DFT results

Within r²SCAN+D3(BJ)+SOC, a lanthanum dopant on a strontium site in trigonal SrAgCu$_{2}$Sb$_{2}$ [P-3m1, trigonal] (1 of 4 replaced) is found to have a DOS within ~0.4 eV of E$_{F}$ of 0.373 states/eV per atom.